DFT results

formula, space group, system, theory, remark, energy relative to the Cmm2 order [meV/atom]
Cu3TaAs2I2, "Imm2, no. 44", -, r2SCAN, doubtful: it includes the strain energy of another functional's geometry, 214.7
Hf2SnSiO8, Cmmm, -, PBEsol, doubtful: it includes the strain energy of another functional's geometry, -16.41
CdZn3S2Te2, Cmm2, P2 order, Stillinger-Weber (force field), -, 0.007
In2Al2P3Sb, "Cmm2, no. 35", P2 configuration, rev-vdW-DF2, -, 0.003